Simulation summary

| Formula | Symmetry | Case | Functional | Remark | Result |
|---|---|---|---|---|---|
| Ir3Rh | P4/mmm | - | hybrid DFT (HSE06) | - | N(E) within ~0.2 eV of E$_{F}$ 0.757 states/eV per atom; average band velocity magnitude at E$_{F}$ 7.119 10⁵ m/s |
| orthorhombic CaMgLa$_{2}$ | Pmm2 | - | HSEsol | doubtful: it relaxed to a cell whose proportions differ from the given one's by over 8% | N(E) within ~0.2 eV of E$_{F}$ 1.038 states/eV per atom; average band velocity magnitude at E$_{F}$ 3.297 10⁵ m/s |
| orthorhombic ScAlSi | Cmcm | - | WC | - | N(E) within ~0.2 eV of E$_{F}$ 0.320 states/eV per atom |
| β-elemental tin | - | +2% biaxial (110) strain at constant perpendicular cell length | hybrid DFT (HSE06) | - | N(E) within ~0.2 eV of E$_{F}$ 0.432 states/eV per atom; average band velocity magnitude at E$_{F}$ 14.04 10⁵ m/s; strain energy per atom 8.384 meV per atom; mean in-plane stress σ$_{∥}$ (positive = tensile) 2.329 GPa |
| tetragonal Ag$_{2}$CuSbTe$_{4}$ | I$\bar{4}$2m | - | DFT (r2SCAN) | - | N(E) within ~0.2 eV of E$_{F}$ 0.352 states/eV per atom |
| orthorhombic LaPd$_{4}$Cu | Cmmm | - | LDA (VWN) | - | N(E) within ~0.2 eV of E$_{F}$ 0.512 states/eV per atom |
| tetragonal TaRu$_{5}$Al$_{4}$ | P4/mmm | - | DFT (r2SCAN) | - | N(E) within ~0.2 eV of E$_{F}$ 0.562 states/eV per atom |
| BaBiSe3 | Imma | - | DFT (r2SCAN) | - | N(E) within ~0.2 eV of E$_{F}$ 0.210 states/eV per atom |
| A15 wolfram | - | +1.5% biaxial (001) strain at constant perpendicular cell length | DFT (PBEsol) | - | N(E) within ~0.2 eV of E$_{F}$ 0.317 states/eV per atom; strain energy per atom 17.08 meV per atom; mean in-plane stress σ$_{∥}$ (positive = tensile) 11.01 GPa |
| tetragonal zirconium trialuminide | P4/mmm | lattice fixed to that of Mg$_{3}$Zr | r2SCAN-L | - | N(E) within ~0.2 eV of E$_{F}$ 0.798 states/eV per atom; average band velocity magnitude at E$_{F}$ 4.169 10⁵ m/s |
| tetragonal CGe$_{2}$ | I4$_{1}$/amd | - | optPBE-vdW | - | N(E) within ~0.2 eV of E$_{F}$ 0.156 states/eV per atom |
| tetragonal Pd$_{2}$MgCu$_{3}$ | P4/mmm | lattice fixed to that of Pd$_{2}$AgCu$_{3}$ | hybrid DFT (HSE06) | - | N(E) within ~0.2 eV of E$_{F}$ 0.255 states/eV per atom |